Computed values

Within isotropic Eliashberg theory in r²SCAN, Y2GeSi2 (Immm, no. 71) is found to have an isotropic Eliashberg T_c of 0.0 K.